## free-standing wurtzite (P6_3mc) AlN(10-10) slab with 6 cation layers, 3×2 cell with bare faces: 1 Lu substituted for Al, 92 Å² cell, dopants in the central layers
one-shot HSE06 on r2SCAN+rVV10 orbitals and geometries results
remark: not checked against measurements; the k-mesh can miss a band edge; 4f levels left out
ionization energy (IE) on the side with the higher vacuum energy: 6.46 eV
ionisation energy on the lower-vacuum-level side: 6.39 eV
electron affinity referenced to the higher of the slab's two vacuum levels: 2.52 eV
electron affinity of the surface with the lower vacuum level: 2.45 eV
calculated band gap (counting any surface states): 3.9 eV

## a free-standing (100) film of 6 cation layers cut from non-polar orthorhombic (Pbcn) ZrO2, indexed on a 5.0 × 5.6 × 5.2 Å cell, bare
one-shot HSE06 on r2SCAN+rVV10 orbitals and geometries results
remark: this method missed its lab check; the Pbcn crystal isn't quite a minimum; it may have no barrier to the lower form; only metastable; the k-mesh can miss a band edge
ionisation energy I from bulk Ev (mean of top and bottom faces): 8.64 eV

## freestanding (001)-oriented antipolar Pbca ZrO2 thin film with a thickness of 6 cation layers, indexed on a 10.1 × 5.3 × 5.1 Å cell, clean surfaces, 1 Al substituting for Zr and 1 interstitial H per 53 Å² cell, dopants in the surface cation layer
one-shot HSE06 on r2SCAN+rVV10 orbitals and geometries results
remark: not checked against measurements; the k-mesh can miss a band edge
IE (dopant-side face): 7.70 eV
VBM depth below the far-side vacuum level: 7.69 eV
electron affinity of the surface near the dopants: 2.67 eV
electron affinity Eea of the film face away from the dopants: 2.66 eV
calculated band gap (counting any surface states): 5.0 eV